Computed values

Formula; Symmetry; Method; Result; experimental value
sodium titanium molybdenum oxide NaTi2MoO6; Cm; r2SCAN+U; "max. atomic moment 1.65 μB; saturation magnetic polarisation J_s 0.26 T; E(lowest non-FM order) − E(FM) 0.0 meV per magnetic atom"; -
cesium chromium chloride CsCrCl3; Pm-3m; r2SCAN+rVV10; "max. atomic moment 3.55 μB; saturation magnetic polarisation J_s 0.37 T; magnitude of the spin polarisation P at the Fermi energy 100 %; E(lowest non-FM order) − E(FM) 34.9 meV per magnetic atom"; CsCrCl3 (phase not stated): ordered moment 3.2 μB (for Cr, neutron diffraction)